{"compound": "BaAgSeF", "space_group": "P4/nmm", "system": "temperature: 300, bands: hse06, carriers: electrons, doping: 19", "method": "strained cells' levels (r²SCAN, without spin-orbit coupling)", "electrons' deformation potential [eV]": 2.5}
{"compound": "trigonal barium copper tin sulfide (BaCu2SnS4)", "space_group": "P3121", "method": "strained cells' levels (r²SCAN, without spin-orbit coupling)", "electrons' deformation potential [eV]": 4.0}
{"compound": "tetragonal magnesium cadmium tin phosphide (MgCdSn2P4)", "space_group": "I-4", "method": "strained cells' levels (r²SCAN, without spin-orbit coupling)", "electrons' deformation potential [eV]": 5.2}
{"compound": "cinnabar-type HgSe", "space_group": "P3221", "method": "strained cells' levels (r²SCAN, without spin-orbit coupling)", "electrons' deformation potential [eV]": 1.7}
{"compound": "tetragonal magnesium zinc selenide (MgZn4Se5)", "space_group": "I-4", "system": "temperature: 600, bands: hse06, carriers: electrons, doping: 19", "method": "strained cells' levels (r²SCAN, without spin-orbit coupling)", "electrons' deformation potential [eV]": 5.8}
{"compound": "half-Heusler TiPdSn", "space_group": "F-43m", "method": "strained cells' levels (r²SCAN, without spin-orbit coupling)", "electrons' deformation potential [eV]": 0.9}
{"compound": "MgCdO2", "space_group": "R-3m", "method": "strained cells' levels (r²SCAN, without spin-orbit coupling)", "electrons' deformation potential [eV]": 4.1}
{"compound": "tetragonal magnesium cadmium telluride (Mg3CdTe4)", "space_group": "P-4m2", "system": "temperature: 600, bands: hse06, carriers: electrons, doping: 19", "method": "strained cells' levels (r²SCAN, without spin-orbit coupling)", "electrons' deformation potential [eV]": 3.7}
{"compound": "tetragonal Ba2ZnGe2O7", "space_group": "P-421m", "method": "strained cells' levels (r²SCAN, without spin-orbit coupling)", "electrons' deformation potential [eV]": 3.0}
{"compound": "monoclinic silver cadmium aluminum telluride (AgCdAlTe3)", "space_group": "Cm", "method": "strained cells' levels (r²SCAN, without spin-orbit coupling)", "electrons' deformation potential [eV]": 5.2}
{"compound": "rhombohedral lutetium uranium oxide (Lu6UO12)", "space_group": "R-3", "method": "strained cells' levels (r²SCAN, without spin-orbit coupling)", "electrons' deformation potential [eV]": 0.6}
{"compound": "orthorhombic ZnGeAsP", "space_group": "I212121", "method": "strained cells' levels (r²SCAN, without spin-orbit coupling)", "electrons' deformation potential [eV]": 5.8}
{"compound": "monoclinic copper zinc indium sulfide (Cu2ZnIn2S5)", "space_group": "Cm", "method": "strained cells' levels (r²SCAN, without spin-orbit coupling)", "electrons' deformation potential [eV]": 5.0}
{"compound": "tetragonal silver cadmium tin telluride (Ag2CdSnTe4)", "space_group": "I-4", "system": "temperature: 900, bands: hse06, carriers: electrons, doping: 19", "method": "strained cells' levels (r²SCAN, without spin-orbit coupling)", "electrons' deformation potential [eV]": 4.5}
{"compound": "Ba2WO5", "space_group": "Pnma", "method": "strained cells' levels (r²SCAN, without spin-orbit coupling)", "electrons' deformation potential [eV]": 1.2}
{"compound": "rhombohedral scandium indium telluride (ScInTe3)", "space_group": "R3m", "system": "temperature: 600, bands: hse06, carriers: electrons, doping: 19", "method": "strained cells' levels (r²SCAN, without spin-orbit coupling)", "electrons' deformation potential [eV]": 1.0}